Calculated properties

## CdMnS2 [Cm]
DFT (LDA) results
remark: doubtful
direction-averaged hole mass mh (harmonic mean): 0.649 mₑ

## FePt2Ni [P4/mmm]
revPBE results
DOS within ~0.2 eV of EF: 0.809 states/eV per atom
spin polarization P close to the Fermi level: -52.50 %
maximum local spin moment: 3.249 Bohr magnetons

## Ge3Si [P3m1], [0001] axis strained uniaxially by -0.5%
DFT-HSE06 results
calculated band-gap energy: 0.6 eV

## Si4CSn3 [Pm], +2.4% uniaxial strain along [100], other dimensions held
DFT-r2SCAN results
DOS within ~0.2 eV of EF: 0.199 states/eV per atom
ΔE vs. the undeformed cell: 5.002 meV atom⁻¹
uniaxial stress (tension positive): 3.026 GPa